Computed values

PBEsol run on Ta4C2N in R-3m finished: mass per unit volume = 15.02 g/cm³, signed distance to the hull of all other phases (positive above) = 63 meV per atom, electronic DOS g(EF) = 0.30 per eV per atom